{"formula": "TiV2MoS6", "sg": "R3", "xc": "TASK", "density of electronic states g(E) within roughly 0.2 eV on either side of the Fermi level [states/eV per atom]": 0.691}
{"formula": "CaZrN2", "sg": "R-3m", "xc": "LC-ωPBE", "theoretical smallest valence-to-conduction band gap at the same k-point [eV]": 7.275}
{"formula": "Zr2WC2", "sg": "R3m", "xc": "PBEsol", "volume per atom [Å³/atom]": 13.6}
{"formula": "In2Te", "sg": "R-3m", "case": "at 2 GPa", "xc": "HISS+SOC", "theoretical electronic band gap [eV]": 0.00}
{"formula": "SrNb2O6", "sg": "C2/m", "xc": "r2SCAN", "remark": "doubtful", "directional harmonic mean hole mass ⟨1/m_h*⟩⁻¹ [m_0]": 1.379}
{"formula": "NbP2", "sg": "C2/m", "xc": "PBEsol", "remark": "without LO-TO splitting", "maximum zone-center phonon frequency (no LO-TO splitting) [cm^-1]": 437}
{"formula": "cubic WC", "case": "on the lattice of TiC", "xc": "LDA", "remark": "doubtful", "⟨v_F⟩ [10⁵ m/s]": 7.836}
{"formula": "BaPtZnGa2", "sg": "I-4m2", "xc": "HSE06", "remark": "without LO-TO splitting", "maximum zone-center phonon frequency (no LO-TO splitting) [cm^-1]": 194}
{"formula": "NbRh", "sg": "P4/mmm", "case": "+2.4% shear strain between [100] and [001]", "xc": "HSE06", "density of electronic states g(E) within roughly 0.2 eV on either side of the Fermi level [states/eV per atom]": 0.683, "⟨v_F⟩ [10⁵ m/s]": 7.192, "strain energy [meV atom⁻¹]": 3.391, "shear stress component [GPa]": 2.870}
{"formula": "YNbN2", "sg": "P6_3/mmc", "xc": "PBEsol", "bulk modulus [GPa]": 253}
{"formula": "Co2IrSi3", "sg": "P4/mmm", "xc": "PBEsol", "remark": "without LO-TO splitting", "maximum zone-center phonon frequency (no LO-TO splitting) [cm^-1]": 425}
{"formula": "SrAu2Sn2", "sg": "P2_1/m", "xc": "PBEsol", "ΔE_f [eV/atom]": -0.59}
{"formula": "VTiSiC3", "sg": "P3m1", "case": "at 3 GPa", "xc": "PBEsol", "density of electronic states g(E) within roughly 0.2 eV on either side of the Fermi level [states/eV per atom]": 0.425}
{"formula": "LiFeCl4", "sg": "I-4", "xc": "HSE06", "remark": "doubtful: it relaxed to a cell whose proportions differ from the given one's by over 8%", "theoretical electronic band gap [eV]": 3.73}
{"formula": "Lu3ScSe3O4", "sg": "Amm2", "xc": "rev-vdW-DF2", "remark": "doubtful: it includes the strain energy of another functional's geometry", "ΔE_f [eV/atom]": -2.88}
{"formula": "Ta2NbAsP2", "sg": "Amm2", "case": "-3% uniaxial strain along [001], other dimensions held", "xc": "r2SCAN", "density of electronic states g(E) within roughly 0.2 eV on either side of the Fermi level [states/eV per atom]": 0.147, "strain energy [meV atom⁻¹]": 13.89, "uniaxial normal stress (compression negative) [GPa]": -9.177}